Computed values

Ca5InSi2 (calcium indium silicide) (Fmmm, No. 69) | LDA (VWN) (remark: doubtful: the average over energy may be far from the value at the Fermi level itself, and can even change the other way) | density of states within about 0.4 eV of the Fermi level 0.624 states/eV per atom
CaHfAg2Sb4 (calcium hafnium silver antimonide) (P4mm, No. 99), neutral native antimony interstitial, 32-atom cell | DFT (PBEsol) | density of states within about 0.4 eV of the Fermi level 0.372 states/eV per atom
Heusler ScNi2Ga(110) surface, 4.2 Å film | PBEsol+DMFT | largest lasting moment of a d shell in the paramagnet 0.038 μB | largest instantaneous moment of a d shell 0.983 μB | mass enhancement of the quasiparticles 1.141
VPd5 intermetallic (Cmmm, No. 65) | PBEsol+SOC | net magnetic moment 0.14 μB/atom
AlSiCN(11-20) surface (P3m1, No. 156), 9.3 Å film | DFT (PBEsol) | ionization energy 5.32 eV
ordered PtSe1.2Te0.8 (P3m1, No. 156), chlorine replacing selenium (site 4 of 6), 1 in 18 | rVV10 | density of states within about 0.4 eV of the Fermi level 0.373 states/eV per atom
Mg2Cd2Se3Te (C2, No. 5) | MACE-MPA-0 (machine-learned potential) | bulk modulus 40 GPa
In3AlAs2Sb2 (P1, No. 1), neutral aluminum vacancy, 32-atom cell | hybrid DFT (HSE06) | calculated widest gap near the Fermi level 0.525 eV | calculated gap between filled and empty levels 0.000 eV
SrCa5Ag6 intermetallic (P2/m, No. 10), neutral silver vacancy (next to 6 Ag, 6 Ca and 2 Sr), 24-atom cell, from the pure elements | DFT (PBEsol) | formation energy 0.65 eV
CsLiTlBi (R3m) | DFT (PBEsol) (remark: without LO-TO splitting) | highest zone-center phonon frequency 313 cm-1
ScAl2N3 (scandium aluminum nitride) (P3m1, No. 156) | hybrid DFT (HSE06) | calculated widest gap near the Fermi level 4.270 eV | calculated gap between filled and empty levels 4.270 eV
Ca2Au4Zn3Ga intermetallic (C222, No. 21), nickel replacing gold (site 3 of 3), 1 in 12 | r²SCAN+rVV10 | density of states within about 0.4 eV of the Fermi level 0.406 states/eV per atom
GaAl3N2As2 (P3m1, No. 156), phosphorus replacing arsenic (next to 4 Al), 1 in 8 | DFT (r2SCAN) | density of states within about 0.4 eV of the Fermi level 0.091 states/eV per atom
Y3Ag3Al8 intermetallic (C2/m, No. 12) | DFT (r2SCAN) | lattice constant a 13.45 Å | lattice constant b 9.722 Å | lattice constant c 4.379 Å
Ag3AuO4 (silver gold oxide) (P-1, No. 2) | DFT (PBEsol) (remark: doubtful: it relaxed to a cell whose proportions differ from the given one's by over 8%) | calculated band gap 0.00 eV
stannite Cu2CoSnS4, manganese replacing copper, 1 in 8 | DFT (PBEsol) | substitution energy 0.13 eV
BaAl2Ti2O8 (barium aluminum titanium oxide) (P-3, No. 147) | SevenNet-l3i5 (machine-learned potential) | lowest optical phonon at the zone centre (negative if imaginary) 81.06 cm⁻¹
LaYOs4 (F-43m) | hybrid DFT (HSE06) | density of states within about 0.4 eV of the Fermi level 0.793 states/eV per atom
MnCuGa (P63/mmc) | SevenNet-0 (machine-learned potential) | formation energy -0.07 eV/atom
YAg2Si2 (yttrium silver silicide) (I4/mmm, No. 139) | DFT (r2SCAN) | density of states within about 0.4 eV of the Fermi level 0.218 states/eV per atom
Ca2PtAu intermetallic (Amm2, No. 38), zirconium replacing calcium (next to 4 Au and 3 Pt), 1 in 12 | SevenNet-0 (machine-learned potential) | substitution energy 0.26 eV
ordered Sr0.5Ca0.5Ag(110) surface (P4/mmm, No. 123), 8.0 Å film | DFT (LDA) (remark: doubtful: it includes the strain energy of another functional's geometry) | surface energy 0.81 J/m2
FeIr2Rh intermetallic (Pmm2, No. 25), (110) face, 6.5 Å film | DFT (PBEsol) (remark: not the ground state) | mean distance to the nearest neighbour 2.591 Å | distance between the film's outermost nuclei 4.277 Å | shortest distance between two atoms 2.557 Å
In2AlN3 (indium aluminum nitride) (P-3m1, No. 164), (11-20) face, 7.9 Å film | r²SCAN+D4 | work function 4.54 eV
MgYIr4 intermetallic (F-43m, No. 216) | vdW-DF2 | bulk modulus 161 GPa
Li4IrO4 (I4/m) | DFT (r2SCAN) (remark: not the ground state; doubtful) | hole mass (harmonic mean over directions) 0.895 m_e
ordered Mg0.5Cd0.5I2 (P2/m, No. 10), isolated sheet, 2 layers | TASK | ionization energy 6.78 eV
AuInSn (P63mc), neutral Sn vacancy, 24-atom cell, from the pure elements | PET-OMat-S (machine-learned potential) | formation energy 0.64 eV
La2Pd3Zn6 intermetallic (P-62m, No. 189), (10-10) face, 19.8 Å film | DFT (r2SCAN) | mean distance to the nearest neighbour 2.654 Å | distance between the film's outermost nuclei 18.40 Å | shortest distance between two atoms 2.506 Å
Mg4Rh3Ni intermetallic (R-3m, No. 166) | N12 | density of states within about 0.4 eV of the Fermi level 0.609 states/eV per atom
ZrTiCoGe (zirconium titanium cobalt germanide) (Pmc2_1, No. 26) | DFT (r2SCAN) | mean distance from Ti to its 7 nearest neighbours 2.727 Å
LaYAgZn (P4mm), (110) surface, 7.7 Å film | DFT (r2SCAN) | surface energy 0.98 J/m2